Formula & Symmetry & Method & Remark & Result \\
\hline
monoclinic rubidium potassium sodium sulfide (Rb$_2$KNaS$_6$) & Cm, #8 & MACE-MPA-0+D3(BJ) (machine-learned potential) & - & G$_{Hill}$ 8.51 GPa; Young's modulus (Voigt–Reuss–Hill average) 22.43 GPa; highest Gamma-point phonon wavenumber of the calculated cell 459.6 cm⁻¹; ν$_H$ 0.319; polycrystalline longitudinal sound velocity 3.510 km/s; speed of sound (shear waves, polycrystal) 1.811 km/s \\
Sc2Ge2SeS4 & P3m1 & PBE0 & doubtful: it includes the strain energy of another functional's geometry & ΔE$_{mix}$ vs. P$\bar{3}$m1 Sc$_2$Ge$_2$Se$_5$ and P$\bar{3}$m1 Sc$_2$Ge$_2$S$_5$ 19.09 meV per atom \\